According to DFT-HSE06, SrV2O5 [Pmmn] has a free path beyond which half of the heat is carried at 300 K by the Boltzmann equation in HSE06 of 24.0 nm and a share of the heat-carrying phonons' scattering that is by four-phonon collisions at 300 K by the Boltzmann equation in HSE06 of 6.3 %.
At the r2SCAN+rVV10 level, Ba6HfTe4S6 [P-3] shows a bulk modulus of 30 GPa.
At the PBEsol, from the optical spectrum level, K6AlO3 [P-1] (wavelength: 633, thickness: 10) shows a plasma energy of the free electrons of 2.04 eV.
At the DFT-PBEsol level, MnCoB2 [Pmn21] shows a bulk modulus of 308 GPa.